First-principles data

Ca2AgAu4Zn3 in P-4m2
functional: DFT (r2SCAN)
free-carrier plasma frequency: 5.30 eV
root-mean-square Fermi velocity: 8.06 ×10⁵ m/s
ρ_0λ product: 14.8 ×10⁻¹⁶ Ω m²
lowest plasma frequency ω_p: 4.72 eV
ω_p,max: 5.57 eV
resistivity–mean free path product along the best axis: 13.4 ×10⁻¹⁶ Ω m²

Rh6PtAl in C2/m
functional: DFT (r2SCAN)
average Rh Bader charge: -0.28 e
average Pt Bader charge: -0.33 e
average Al Bader charge: 2.04 e

La6Ir3Cu in P2_1/m, 193Ir Mössbauer spectrum
functional: DFT (r2SCAN)
mean IS (vs. metallic Ir): 3.55 mm/s

Ba3Zn2Ge3 in Cmcm
functional: DFT (r2SCAN)
R(450 nm): 55 %
R(550 nm): 53 %
R(633 nm): 52 %
R(650 nm): 52 %

SrCaMnNbO6 in I-4m2
functional: r2SCAN+U shifted to the HSE06 gap
ordinary-ray index of refraction at a wavelength of 589 nm: 2.24
n (E ∥ c, λ = 589 nm): 2.09

Cs2RbPb2Cl7 in I4/mmm
functional: r2SCAN + SOC
spin splitting ΔE_VB: 0.00 meV
valence-band spin-splitting strength α_v: 0.00 eV Å
spin splitting Δ_CB: 0.00 meV
spin-splitting strength α in the conduction band: 0.00 eV Å

MnPd4Au2 in P1
functional: DFT (r2SCAN)
N_3d(E_F) of Mn in states/(eV·Mn atom): 0.11
N_4d(E_F) of Pd in states/(eV·Pd atom): 0.43
N_5d(E_F) of Au in states/(eV·Au atom): 0.11

V2Mn3Ga in Cmmm
functional: DFT (r2SCAN)
number of electrons in occupied 4p states per Ga atom: 2.8
E_F-referenced center of mass of the occupied Ga 4p partial DOS: -3.39 eV

β-ReCl4
functional: r2SCAN+rVV10 shifted to the HSE06 gap
calculated absorption onset relative to the band gap: 0.02 eV
direct optical absorption onset E_onset at 10 μm⁻¹: 2.72 eV
direct-transition absorption coefficient α(589 nm): 0.00 per μm
ideal solar cell efficiency for a 0.5 μm thick absorber with direct absorption only: 14.0 %

RbNiSbF6 in P3
functional: r2SCAN+U shifted to the HSE06 gap
direct optical absorption onset E_onset at 1 μm⁻¹: 5.41 eV
calculated absorption onset relative to the band gap: 0.04 eV
direct optical absorption onset E_onset at 10 μm⁻¹: 6.36 eV
direct-transition absorption coefficient α(589 nm): 0.00 per μm
ideal solar cell efficiency for a 0.5 μm thick absorber with direct absorption only: 0.0 %

Y2TaNbGe2 in P-4m2
functional: DFT (r2SCAN)
principal EFG component V_zz at the Y site: -3.60 ×10²¹ V/m²
quadrupole asymmetry parameter for yttrium: 0.04
principal EFG component V_zz at the Ta site: 5.84 ×10²¹ V/m²
quadrupole asymmetry parameter for tantalum: 0.00
modulus of the tantalum nuclear quadrupole coupling e²Qq/h: 447 MHz
max. NQR freq. (Ta): 95.9 MHz

BaLaAgTeSe2 in Cmcm
functional: r2SCAN+rVV10
centroid of the occupied La 4f PDOS (E_VBM = 0): -1.18 eV
number of electrons in occupied 5s states per Te atom: 1.8
centroid of the occupied Te 5s PDOS (E_VBM = 0): -10.48 eV
number of electrons in occupied 5p states per Te atom: 4.9
centroid of the occupied Te 5p PDOS (E_VBM = 0): -1.99 eV
number of electrons in occupied 4p states per Se atom: 4.9

double perovskite Ca2AlTaO6
functional: DFT (r2SCAN)
average Bader volume of Ca: 11.2 Å3
average Bader volume of Al: 3.2 Å3
average Bader volume of Ta: 8.7 Å3
average Bader volume of O: 12.7 Å3

ordered Hg0.5Cd0.5I in R3m
functional: r2SCAN+rVV10 shifted to the HSE06 gap
long-wavelength limit of the optical refractive index n_∞: 2.35
high-frequency dielectric constant: 5.53
n at 589 nm: 2.54
long-wavelength refractive-index anisotropy: 0.079
optical birefringence at 589 nm: 0.152
direct optical absorption onset E_onset at 1 μm⁻¹: 2.66 eV

V2Rh3Si in Cmmm
functional: DFT (r2SCAN)
N_3d(E_F) of V in states/(eV·V atom): 0.81
N_4d(E_F) of Rh in states/(eV·Rh atom): 0.25
N_3p(E_F) of Si in states/(eV·Si atom): 0.089

KNaBeF4 in P2_1/m
functional: r2SCAN + SOC
spin splitting ΔE_VB: 0.00 meV
valence-band spin-splitting strength α_v: 0.00 eV Å
spin splitting Δ_CB: 0.00 meV
spin-splitting strength α in the conduction band: 0.00 eV Å